[PBEsol] Ca3Sn in P63/m, (10-11) surface, thickness t = 12.4 Å: surface energy = 0.86 J/m²
[LDA] CsRh2As2 in I4/mmm, (101) surface, thickness t = 7.7 Å (remark: doubtful: it includes the strain energy of another functional's geometry): surface energy = 1.04 J/m²
[PBEsol] Ti3Se4 in C2/m, (010) surface, thickness t = 3.5 Å: surface energy = 0.66 J/m²
[PET-OMat-S (machine-learned potential)] YbPdPb in P-62m, (10-10) surface, 6.8 Å film: surface energy = 0.92 J/m²
[LDA] Sn2HgBi2 in P-1, (001) surface, 17.2 Å film: surface energy = 0.61 J/m²
[r2SCAN] Ga2MnWO8 in Cmmm, (100) surface, thickness t = 9.5 Å: surface energy = 2.02 J/m²
[SG4] Pd8Au in I4/mmm, (100) surface, thickness t = 16.5 Å (remark: doubtful: it includes the strain energy of another functional's geometry): surface energy = 1.94 J/m²
[PBEsol] VRh3Ga2 in P4/mmm, (110) surface, thickness t = 8.0 Å: surface energy = 1.97 J/m²
[r2SCAN+SOC] Au2Sb in P63/mmc, (0001) surface, thickness t = 17.1 Å: surface energy = 1.22 J/m²
[PBEsol] BeZnS2 in Cm, (010) surface, 9.0 Å film: surface energy = 0.59 J/m²
[r2SCAN+rVV10] MgSO4 in I41/amd, (110) surface, thickness t = 4.7 Å: surface energy = 0.68 J/m²
[PBEsol] YSc2N3 in Pmmn, (100) surface, thickness t = 6.5 Å: surface energy = 2.40 J/m²
[r2SCAN] NaCaP in F-43m, (110) surface, thickness t = 14.2 Å: surface energy = 0.67 J/m²
[r2SCAN+SOC] TaMo8 in I4/mmm, (110) surface, thickness t = 20.0 Å (remark: doubtful: it includes the strain energy of another functional's geometry): surface energy = 3.06 J/m²
[HISS] Fe2Ir in C2/m, (100) surface, thickness t = 8.3 Å (remark: doubtful: it includes the strain energy of another functional's geometry): surface energy = 2.52 J/m²
[WC] Pt3AuZn4 in P4/mmm, (110) surface, 6.0 Å film (remark: doubtful: it includes the strain energy of another functional's geometry): surface energy = 1.98 J/m²
[PBEsol] Mg3Ir2PtIn3 in P-62m, (10-10) surface, thickness t = 19.7 Å: surface energy = 1.26 J/m²
[LDA] In6GaSn2 in C2/m, (001) surface, 10.1 Å film: surface energy = 0.52 J/m²
[HSE06] Cu2SiS3 in Cmc21, (110) surface, thickness t = 5.4 Å: surface energy = 0.38 J/m²
[HSE06] Ti2V3C4 in C2/m, (001) surface, thickness t = 19.0 Å (remark: doubtful: it includes the strain energy of another functional's geometry): surface energy = 2.44 J/m²
[PET-OMAD-S (machine-learned potential)] HfPd2Cu in Pmmn, (100) surface, thickness t = 6.8 Å: surface energy = 1.69 J/m²
[PET-MAD-S 1.6 (machine-learned potential)] Sr3IrN3 in P63/m, (0001) surface, 7.9 Å film: surface energy = 0.73 J/m²
[LDA] Ba5SnS6 in C2/m, (010) surface, 19.9 Å film (remark: doubtful: it includes the strain energy of another functional's geometry): surface energy = 0.72 J/m²
[BEEF-vdW] SrMg2Au in Cmcm, (110) surface, thickness t = 12.3 Å (remark: doubtful: it includes the strain energy of another functional's geometry): surface energy = 0.77 J/m²
[PET-OMat-S+D3(BJ) (machine-learned potential)] KAuBr3 in C2/m, (100) surface, thickness t = 16.2 Å: surface energy = 0.24 J/m²
[BLYP] Hf5N4 in I4/m, (100) surface, 10.6 Å film (remark: doubtful: it includes the strain energy of another functional's geometry): surface energy = 1.76 J/m²
[MACE-MPA-0 (machine-learned potential)] RhPt3 in I4/mmm, (100) surface, thickness t = 3.9 Å: surface energy = 1.99 J/m²
[HISS] CaVGe3 in P63/mmc, (10-10) surface, thickness t = 15.9 Å (remark: doubtful: it includes the strain energy of another functional's geometry): surface energy = 0.91 J/m²
[LDA] NbRu2Fe in P4/mmm, (110) surface, thickness t = 6.6 Å (remark: doubtful: it includes the strain energy of another functional's geometry): surface energy = 2.60 J/m²
[r2SCAN] Rb2PoBr6 in Fm-3m, (111) surface, 6.2 Å film: surface energy = 0.06 J/m²
[MS1] KTlCdSnTe4 in I222, (001) surface, thickness t = 12.7 Å (remark: doubtful: it includes the strain energy of another functional's geometry): surface energy = 0.13 J/m²
[MACE-MPA-0 (machine-learned potential)] YSc4N5 in C2/m, (100) surface, thickness t = 18.6 Å: surface energy = 2.55 J/m²